Q: What does PBEsol give for Cu2Ga3 in P-3m1 (+2.25% uniaxial strain along [0001], other dimensions held)?
A: The lowest optical-branch frequency at the BZ center (negative for an imaginary mode) is 86.24 cm^-1.

Q: What does r²SCAN give for Sc2AlF9 in P-3m1 (-0.8% biaxial strain in the (0001) plane)?
A: The strain energy per atom is 0.698 meV per atom and the average in-plane stress (tensile positive) is -0.956 GPa.

Task: estimate the HSEsol result for tetragonal CoRhSi4 in P4/mmm.
Answer: theoretical E_gap 0.00 eV

Task: estimate the PBEsol result for trigonal CsIrSe2 in P-3m1.
Answer: directional harmonic mean hole mass ⟨1/m_h*⟩⁻¹ 0.815 m_e, Voigt–Reuss–Hill shear modulus 34.58 GPa, E_Hill 87.84 GPa, elastic stiffness coefficient c11 126.9 GPa and elastic stiffness coefficient c12 43.57 GPa

Q: What does SCAN+rVV10 give for orthorhombic ordered Si0.5Sn0.5 in Imm2 (-1.5% [001] uniaxial strain)?
A: The average volume per atom is 28.0 Å³ per atom.

Task: estimate the LDA result for hexagonal ordered Rb0.5Cs0.5ScTe2 in P-6m2.
Answer: ΔH_f -1.32 eV per atom

Task: estimate the PBEsol result for monoclinic CNTaZr2 in C2.
Answer: θ_D from the mean sound velocity 525.9 K

Q: What does LDA give for tetragonal BaP2V2 in I4/mmm?
A: The ΔH_f is -0.92 eV per atom.